CaPdTe (F$\bar{4}$3m), (100)-oriented surface
functional: DFT-r2SCAN
remark: on (100), next to Pd
E$_a$(H$_2$* dissociation, r2SCAN): 0.23 eV
r2SCAN transition-state energy for H$_2$ dissociation: -0.09 eV
E$_{ads}$(dissociated H$_2$, adjacent fragments, r2SCAN): -0.12 eV